First-principles data

1. Y3ZrO6 in R-3, No. 148: r2SCAN+rVV10 mass density 5.25 g cm⁻³, decomposition energy (negative if stable) 90 meV per atom, energy of cohesion 7.34 eV/atom
2. BaTiSi3O9 in P-6c2, No. 188: DFT (r2SCAN) mass density 3.66 g cm⁻³, decomposition energy (negative if stable) -21 meV per atom, energy of cohesion 6.51 eV/atom [experimental value: density 3.6 g/cm³ (298 K)]
3. Zn3BeO4 in I-42m, No. 121: DFT (r2SCAN) mass density 5.40 g cm⁻³, decomposition energy (negative if stable) 39 meV per atom, energy of cohesion 4.35 eV/atom
4. corundum-type Mg4Ta2O9 in P-3c1, No. 165: DFT (r2SCAN) mass density 6.20 g cm⁻³, decomposition energy (negative if stable) -24 meV per atom, energy of cohesion 6.32 eV/atom
5. NbSi in Cmcm, No. 63: DFT (r2SCAN) mass density 6.55 g cm⁻³, decomposition energy (negative if stable) 40 meV per atom, energy of cohesion 6.15 eV/atom, DOS at E_F 0.51 per eV per atom
6. Mn15SnO4F24 in Cm: r2SCAN+U mass density 4.47 g cm⁻³, decomposition energy (negative if stable) 39 meV per atom
7. Ag16Hg7MnSn8Se8S24 in Cm, No. 8: r2SCAN+rVV10 mass density 5.78 g cm⁻³, decomposition energy (negative if stable) 35 meV per atom, energy of cohesion 3.16 eV/atom
8. nickel metasilicate in R-3, No. 148: r2SCAN+U+rVV10 mass density 5.15 g cm⁻³, decomposition energy (negative if stable) 74 meV per atom
9. Sc24Ge8CN16 in P-6m2, no spin: DFT (r2SCAN) mass density 4.64 g cm⁻³, energy of cohesion 5.96 eV/atom, DOS at E_F 0.215 per eV per atom
10. CuZn3InS5 in P1, No. 1: r2SCAN+rVV10 mass density 4.45 g cm⁻³, decomposition energy (negative if stable) 11 meV per atom, energy of cohesion 3.55 eV/atom
11. spinel cadmium ferrite in Fd-3m, No. 227: r2SCAN+U mass density 5.75 g cm⁻³, decomposition energy (negative if stable) 15 meV per atom [experimental value: density 5.76 g/cm³ (spinel, X-ray density)]
12. LaAc4Pt4 in C2/m, No. 12: DFT (r2SCAN) mass density 10.33 g cm⁻³, decomposition energy (negative if stable) 11 meV per atom, energy of cohesion 5.69 eV/atom, DOS at E_F 0.61 per eV per atom
13. VPt3 in Pm-3m, No. 221: DFT (r2SCAN) mass density 17.83 g cm⁻³, decomposition energy (negative if stable) -22 meV per atom, energy of cohesion 5.95 eV/atom, DOS at E_F 0.95 per eV per atom
14. Be15InSi16As32 in I-4: DFT (r2SCAN) mass density 4.18 g cm⁻³, decomposition energy (negative if stable) 24 meV per atom, energy of cohesion 3.80 eV/atom, DOS at E_F 0.11 per eV per atom
15. CaAl2Si2 in P-3m1, No. 164: DFT (r2SCAN) mass density 2.37 g cm⁻³, decomposition energy (negative if stable) -71 meV per atom, DOS at E_F 0.09 per eV per atom
16. MgCdZn2Te4 in I-4, No. 82: r2SCAN+rVV10 mass density 5.22 g cm⁻³, decomposition energy (negative if stable) 10 meV per atom, energy of cohesion 2.71 eV/atom
17. AgZn2GaS4 in I-42m, No. 121: r2SCAN+rVV10 mass density 4.48 g cm⁻³, decomposition energy (negative if stable) 9 meV per atom, energy of cohesion 3.52 eV/atom
18. Ti2Sn3O10 in Cmm2, No. 35: DFT (r2SCAN) mass density 5.93 g cm⁻³, decomposition energy (negative if stable) 32 meV per atom, energy of cohesion 5.59 eV/atom
19. SrGaAlTe4 in P4/nbm, No. 125: r2SCAN+rVV10 mass density 5.04 g cm⁻³, decomposition energy (negative if stable) 1 meV per atom, energy of cohesion 3.61 eV/atom
20. YGeSi in Cmcm, No. 63: DFT (r2SCAN) mass density 5.02 g cm⁻³, decomposition energy (negative if stable) 68 meV per atom, energy of cohesion 4.83 eV/atom, DOS at E_F 0.41 per eV per atom
21. CuGeAsS in R3m: DFT (r2SCAN) mass density 5.03 g cm⁻³, decomposition energy (negative if stable) -18 meV per atom, energy of cohesion 3.65 eV/atom
22. NiRh3B3 in R-3, No. 148: DFT (r2SCAN) mass density 9.19 g cm⁻³, decomposition energy (negative if stable) 45 meV per atom, energy of cohesion 5.99 eV/atom, DOS at E_F 0.31 per eV per atom
23. Ti3ON3 in I-43m: DFT (r2SCAN) mass density 4.49 g cm⁻³, decomposition energy (negative if stable) 58 meV per atom, energy of cohesion 6.54 eV/atom, DOS at E_F 0.20 per eV per atom
24. C49 TiSi2 in Cmcm: DFT-PBEsol mass density 4.14 g cm⁻³, decomposition energy (negative if stable) -103 meV per atom, DOS at E_F 0.26 per eV per atom [experimental value: density 3.85 g/cm³ (C49, X-ray)]
25. Sc3HfSi8 in Pmm2, No. 25: DFT (LDA) mass density 4.74 g cm⁻³, decomposition energy (negative if stable) 3 meV per atom, DOS at E_F 0.31 per eV per atom
26. ordered Mg0.25Cd0.75Se in Pmn2_1, No. 31: r2SCAN+rVV10 mass density 5.06 g cm⁻³, decomposition energy (negative if stable) 6 meV per atom, energy of cohesion 2.98 eV/atom
27. Ba3SnP3 in P2_1/c, No. 14: r2SCAN+rVV10 mass density 4.70 g cm⁻³, decomposition energy (negative if stable) -12 meV per atom, energy of cohesion 4.09 eV/atom
28. Li16Tl15AgZn16S32 in P1: r2SCANh mass density 5.31 g cm⁻³
29. Er2CuSb4 in P-4m2: DFT (r2SCAN) mass density 8.49 g cm⁻³, decomposition energy (negative if stable) 18 meV per atom, DOS at E_F 0.32 per eV per atom
30. Ca5UN5 in C2/m, No. 12: r2SCAN+rVV10 mass density 4.78 g cm⁻³, decomposition energy (negative if stable) 15 meV per atom, energy of cohesion 5.11 eV/atom
31. BaAg2GeTe4 in I-42m, No. 121: DFT (r2SCAN) mass density 5.92 g cm⁻³, decomposition energy (negative if stable) 16 meV per atom, energy of cohesion 3.20 eV/atom, DOS at E_F 0.03 per eV per atom
32. Hf4BN3 in R-3m, No. 166: DFT (r2SCAN) mass density 13.05 g cm⁻³, decomposition energy (negative if stable) 74 meV per atom, energy of cohesion 7.34 eV/atom, DOS at E_F 0.22 per eV per atom